DFT results

intermetallic BaBi3 (Pm-3m), structure optimized with r2SCAN | r²SCAN (remark: without dispersion, so weakly bound layers or chains may lie too far apart; the lattice has imaginary phonons at 295 K in one or more functionals) | ballistic conductance per unit area across the (001) plane 0.555 ×10¹⁵ S/m² | ballistic conductance per unit area across the (110) plane 0.548 ×10¹⁵ S/m² | ballistic conductance per unit area across the (111) plane 0.561 ×10¹⁵ S/m²
gallium monoarsenide (F-43m), C substituting for As at the (110) antiphase boundary, after in-plane sliding from the ideal configuration, defect charge -1, with respect to the same defect in the bulk | r2SCAN (VASP) (remark: not checked against measurements; the reference site may not be converged) | site energy at 1.1 Å from the fault center with 1 As and 3 Ga neighbors 0.116 eV | E_seg (3.0 Å from the fault midplane, coordinated by 4 Ga) -0.073 eV | E_seg (5.0 Å from the fault midplane, coordinated by 4 Ga) 0.001 eV | E_seg (7.0 Å from the fault midplane, coordinated by 4 Ga) -0.058 eV
interstitial Mg in amorphous Al2SiO5, +2 charge state, Fermi level at the middle of the gap, averaged over supercells using the most stable site in each | r²SCAN (remark: not checked against measurements; a learned potential made the glass) | solution energy referenced to bulk Mg -2.19 eV | E_sol vs. isolated Mg atom -3.90 eV
gaseous AlH2(iPr), name: dihydrido(isopropyl)aluminium | r2SCAN-D4//ωB97X-D3(BJ) (remark: not checked against measurements) | electron affinity E(optimized neutral) − E(optimized anion) 0.50 eV | vertical photodetachment energy of the anion 1.11 eV
one adsorbed Ag atom on an Pd(100) substrate | GGA-PBEsol | d(ad–Pd), shortest, most stable site 2.70 angstrom | perpendicular height over the clean surface's highest atom, in the most favorable site 1.83 angstrom | Bader charge in the most favourable adsorption site 0.13 e | abs(ms) of the adatom from Hirshfeld partitioning, lowest-energy adsorption site 0.00 Bohr magnetons
TiHF3_ad → TiF3_ad + H_ad on Al-terminated γ-TiAl (110) | harmonic transition-state theory on RPBE//rev-vdW-DF2 (remark: the saddle is mainly another motion than the bond's breaking) | log10 of the forward rate constant in s⁻¹ at 200 °C 8.2 | log10 of the forward rate constant in s⁻¹ at 300 °C 9.1 | log10 of the forward rate constant in s⁻¹ at 400 °C 9.8
diamond cubic elemental silicon (Fd-3m), H diffusing interstitially, path: the lowest for long-range travel, charge -1 | GGA-PBEsol | Em 0.34 eV
Ru(0001) bearing 1.0 terrace Cl per nm², etch step *RuCl + *Cl → RuCl2(g) (the Ru is an adatom, and takes Cl from the terrace), 1.01 nm^2 surface supercell | RPBE//r2SCAN+rVV10 (remark: not checked against measurements) | energy change of the surface reaction up to the adsorbed products, without desorption 0.35 eV
non-crystalline InGaZnO4, Ga atom (neighbours O at 1.84, 1.87 and 1.89 Å; H at 1.60 Å; nearest metal Zn at 2.72 Å; 1.6 Å from the defect) at interstitial H (charge -1; as H on metal; nearest metals Ga at 1.6 Å, Zn at 1.8 Å, Zn at 2.9 Å, Ga at 3.1 Å and Zn at 3.5 Å) | r²SCAN (remark: not checked against measurements; a learned potential made the glass; usually not the lowest form at this charge; includes a lasting rearrangement of the glass; without the cell's charged background, about 0.2 eV higher per unit of positive charge; with the core hole its sign may differ) | initial-state Ga 1s core-level binding energy shift relative to the Ga average in the defect-free film 0.29 eV | initial-state ΔBE(Ga 1s) vs. the same atom without the defect 0.34 eV
amorphous HfO2 with 6.7 OH per nm², reaction [C6H13S]* + HfCl4 → Cl* + [C6H13S]HfCl3 at a full inhibitor layer of hexanethiol (bound by HexSH + OH* → C6H13S* + H2O; 4.2 per nm²), less one molecule per cell,, 1.19 nm² cell, gas at 10 Pa | transition-state theory on optB88-vdW//r2SCAN+rVV10 (remark: not checked against measurements; a lower path may exist; from a constrained structure, not a true saddle; in the adsorbed product the ligand only bridges to the surface; one patch of a glass that a learned potential made; the products lie above the transition state; the separated products may be too high; the top may be a constrained point on the way into the layer; with estimated vibrations) | log10(net TOF / s⁻¹) at 150 °C, without competing reactions -5.5 | log10(net TOF / s⁻¹) at 250 °C, without competing reactions -0.6 | log10(net TOF / s⁻¹) at 350 °C, without competing reactions 2.6
SiH2F-H + CH3CO3H reaction (Si–H oxidation, aqueous), explicit solvation by 3 extra waters, 1 molar etchant, oxidation in more than one elementary step | ωB97M-V/SMD//B3LYP-D4 (remark: this method missed its lab check) | free energy of activation ΔG_act (25 °C, max. rise from reactants or any prior minimum) 88.8 kJ/mol | log10(k_Eyring/s⁻¹) per bond at 25 °C with 1 mol/L etchant -2.8 | log k2 (Eyring, per bond, k2 in M⁻¹ s⁻¹, 25 °C, infinite dilution) -2.8
alpha-aluminum(III) oxide, vacancy–Si defect pair (VO–SiAl), charge 0, spin 1/2, about C1 symmetry, nucleus: O with 1 Si at 1.81 Å and 3 Al at 1.88 to 1.98 Å, 1.81 Å from the atom with the most spin | HSE (remark: this charge is never the stable one) | ¹⁷O A-tensor eigenvalue of smallest magnitude -49.1 MHz | ¹⁷O A-tensor eigenvalue of intermediate magnitude -49.4 MHz | ¹⁷O principal hyperfine coupling constant (largest in magnitude) -66.2 MHz | core correction A1c to the ¹⁷O Fermi-contact hyperfine coupling 3.50 MHz